Crystal, Space group, System, Functional, Theoretical band gap [eV]
Pd3Te2, Cmcm, "(100) surface, 3.9 Å thick layer", DFT-HSE06, 0.00
LaNiBi, F-43m, -, DFT-PBEsol, 0.39
TlCrOsO6, P312, "(11-20) surface, 5.1 Å film", EV93, 1.40
Pt8Al, I4/mmm, "(100) surface, 16.5 Å thick layer", DFT-HSE06, 0.00
Ga2AlP3, Cc, -, DFT-HSE06, 2.29
Ba5SrSO5, Cm, -, DFT-HSE06, 3.77
Y3PAs2, C2/m, -, DFT-HSE06, 0.00
Y3RhPd2InSn2, Amm2, "(110) surface, 3.6 Å thick layer", AM05, 0.00